Calculated properties

MgGeZn4O6 (P3, #143)
functional: PBEsol
remark: doubtful
hole conductivity effective mass (directional harmonic mean): 3.057 m_e

Ni2PdCu3Fe6 (P4/mmm, #123), -0.75% biaxial strain in the (001) plane
functional: r2SCAN
volume: 12 Å^3/atom